1. Ba2YNbO6 in C2/m, no. 12: r²SCAN electron band mass 0.82 m_0